| crystal | method | remark | effective gate work function φm,eff [eV] |
|---|---|---|---|
| crystalline TaC gate electrode on a-ZrO2, with 2 O/nm² at the interface | r2SCAN | a learned potential made the glass; this method failed its lab check | 4.488 |